According to PBEsol ΔSCF on r²SCAN+rVV10 geometries, a B atom (bonded to 3 H, and to Si and 2 Ti of the surface) of intact adsorbed BH3 on bare C54-phase TiSi2(001) (at a coverage of 0.64/nm²) (remark: its lab check passed, but had no case like this; the thin slab distorts; the surface is metastable, as it has a lower form; a bond of the surface opens) has a B 1s core-level binding energy relative to EF (calibrated against one experimental peak) of 188.34 eV.